Calculated properties

Task: estimate the r²SCAN on HSE06 geometries result for the nickel interstitial adjacent to a substitutional indium dopant in silicon (charge 0, spin 1/2, about Cs symmetry, nucleus: Si with 3 Si at 2.33 to 2.35 Å, 1 Ni at 2.35 Å and 1 In at 2.68 Å, 2.35 Å from the atom with the most spin, mean of 2 alike) (remark: the isotropic part lacks core polarization).
Answer: ²⁹Si a_iso -15.2 MHz and ²⁹Si anisotropic HFCC A_aniso (A∥ = A_iso + 2A_aniso) -13.1 MHz

Task: estimate the DFT-HSE06 result for the oxygen interstitial adjacent to titanium incorporated on the silicon sublattice in 4H-silicon carbide (4H polytype, charge -1, spin 1/2, on the quasi-cubic site of Si, about Cs symmetry, nucleus: Si with 4 C at 1.84 to 1.91 Å, 2.97 Å from the atom with the most spin, mean of 2 alike) (remark: this charge is never the stable one; sensitive to the k-mesh; rough, as it's sensitive to the k-mesh; the isotropic part lacks core polarization).
Answer: ²⁹Si a_iso -7.33 MHz and ²⁹Si anisotropic HFCC A_aniso (A∥ = A_iso + 2A_aniso) -1.92 MHz